* InGaZnO₄ (amorphous), O atom (bonded to 3 In; 3.44 Å from the defect) at an O vacancy holding one H (charge +1; as H on metal; the missing O was bonded to 3 In and 1 Zn; nearest metals Zn at 1.8 Å, In at 2.1 Å, In at 2.4 Å, In at 2.5 Å and Ga at 3.6 Å): HSE06 on r²SCAN geometries (remark: such values missed their lab check; a learned potential made the glass) ¹⁷O quadrupolar coupling constant C_Q 5.27 MHz